With LDA, we obtain for SrAl2Te4 [Cccm] a computed smallest direct gap of 1.672 eV.